Formula & Symmetry & Case & Functional & Remark & Work function [eV] \\
\hline
Ga2Al & P4/mmm & (001) surface, 12.2 Å film & PBEsol+SOC & doubtful & 4.36 \\
LaBiTe & Pnma & (100) surface, 4.0 Å film & DFT (r2SCAN) & - & 4.06 \\
Nb4SiBi2 & - & (100) thin film, about 10 Å thick (on the ordered crystal's own axes), with V for the outermost Nb & HSE03 & doubtful & 4.64 \\
ScZrP2 & P4/mmm & (110) surface, 10.5 Å film & DFT (PBEsol) & doubtful & 3.78 \\